Compound & Symmetry & System & Functional & Formation energy [eV] \\
\hline
TiAl$_7$ & #225 & Ti$_{\mathrm{Al}}^{0}$ (next to 10 Al and 2 Ti), 32-atom supercell, Ti-rich conditions & DFT (r2SCAN) & -1.09 \\
BaSrGa4O8 & P-31m & neutral Ba interstitial, 42-atom cell, from the pure elements & DFT (PBEsol) & 2.05 \\